HSE06@PBE predicts that β-gallium oxide (C2/m, No. 12) has a calculated electronic band gap of 4.01 eV. Experiment gives Ga2O3 (C2/m) a band gap of 4.8 eV (approximate).
HSEsol predicts that Li3Sb (Fm-3m) has a calculated electronic band gap of 1.26 eV. When Li3Sb (Fm-3m) is measured, the band gap is 1.25 eV (β).